At the transition-state theory on HSE06-D3(BJ)//r2SCAN+rVV10 level, the reaction [C4H9S]* + Ru(EtCp)2 → EtCp* + [C4H9S]Ru(EtCp) (Ru(EtCp)2 = bis(ethylcyclopentadienyl)ruthenium) at a full inhibitor layer of butanethiol (bound by BuSH + OH* → C4H9S* + H2O; 3.0 per nm²) on hydroxylated m-ZrO2(-111), bridging OH coverage 4.5 nm⁻² (10 Pa gas pressure, 1.33 nm² cell) (remark: not checked against measurements; no saddle was found; the products lie above the transition state; with estimated vibrations) shows a log10 of the net rate per site in s⁻¹, ignoring competing reactions (150 °C) of -33.9, a log10 of the net rate per site in s⁻¹, ignoring competing reactions (250 °C) of -26.6 and a log10 of the net rate per site in s⁻¹, ignoring competing reactions (350 °C) of -21.6.
According to r²SCAN, N_O–H_i in sinoite (Si2N2O) (q = 0) (remark: such values missed their lab check) has an initial-state N 1s binding-energy shift from the perfect crystal (one atom 0.5 Å from the defect's centre) of -0.10 eV, an initial-state N 1s binding-energy shift from the perfect crystal (mean over 2 atoms 2.6 Å from the defect's centre) of -0.04 eV, an initial-state N 1s binding-energy shift from the perfect crystal (mean over 2 atoms 3.1 Å from the defect's centre) of -0.02 eV, an initial-state N 1s binding-energy shift from the perfect crystal (mean over 2 atoms 3.2 Å from the defect's centre) of -0.07 eV, an initial-state O 1s binding-energy shift from the perfect crystal (one atom 3.3 Å from the defect's centre) of 0.12 eV and an initial-state N 1s binding-energy shift from the perfect crystal (mean over 2 atoms 3.6 Å from the defect's centre) of 0.04 eV.
At the r2SCAN-D4//ωB97X-D3(BJ) level, the gas-phase protolysis Rh(Me-amd)(CO)2 + HCOOH → Rh(HCOO)(CO)2 + HMe-amd (HMe-amd: N,N'-dimethylacetamidine, Me-amd: N,N'-dimethylacetamidinate) (remark: the same calculation in ωB97M-V missed its lab check on transition metals' reaction enthalpies) shows a reaction enthalpy at 298 K of 15.7 kJ/mol.
At the binary-encounter-Bethe (BEB) theory on Hartree-Fock orbitals with an ωB97M-V threshold level, gaseous MgClBr (name: bromochloromagnesium) (remark: not checked against measurements) shows a total electron-impact ionization cross section at 12 eV of 0.327 Å², a total electron-impact ionization cross section at 15 eV of 2.10 Å², a total electron-impact ionization cross section at 20 eV of 4.84 Å², a total electron-impact ionization cross section at 30 eV of 7.83 Å², a total electron-impact ionization cross section at 50 eV of 9.77 Å² and a total electron-impact ionization cross section at 70 eV of 9.82 Å².
At the ωB97M-V/SMD//B3LYP-D4 level, the third transition state in the aqueous cleavage of the Ga-P bond of GaCl2(H2O)-PH2 (a cluster model of GaP) by HBr (3 further explicit waters, etchant at 1 mol/L, its parts already together, a path on which the metal first binds the new group; at this point: Ga-P breaks) shows a Ga-P Wiberg bond order (bond to the leaving group) of 0.25, an intrinsic atomic orbital charge on the central Ga of 0.76 e and an intrinsic atomic orbital charge on the leaving P of 0.14 e.
At the LAK on r2SCAN geometries level, an O atom (bonded to 2 In and 1 Zn; 2.68 Å from the defect) at interstitial H (charge -1; as a hydroxyl; nearest metals In at 2.6 Å, Zn at 2.6 Å, In at 2.7 Å, Zn at 2.7 Å and In at 2.8 Å) in amorphous In-Ga-Zn oxide (In:Ga:Zn = 5:1:6) (remark: such values missed their lab check; a learned potential made the glass; the structure isn't a minimum in HSE06; it may ionize in a larger cell; metals trap two of the electrons, and in HSE06 such forms are almost never as stable as charge +1) shows a quadrupole coupling C_Q of ¹⁷O of 4.72 MHz.
According to r2SCAN ΔSCF on r2SCAN+rVV10 geometries, an S atom (bonded to 2 H, and to Si of the surface) of intact adsorbed H2S on adsorbate-free β-Si3N4(0001) (coverage 0.67 × 10¹⁴ cm⁻²) (remark: its lab check passed, but had no case like this; the surface is metastable, as it has a lower form; at best metastable, as a reacted form is lower) has a core-level S 2p3/2 binding energy (from the vacuum level of the adsorbate-free surface, calibrated to one measured line) of 170.93 eV.
According to RPBE//rev-vdW-DF2, the decomposition of adsorbed SiCl4 to adsorbed SiCl3 and adsorbed Cl on the silicon-terminated (10-11) face of hexagonal MoSi2 (remark: not checked against measurements) has a reaction energy (each species adsorbed separately) of -0.29 eV.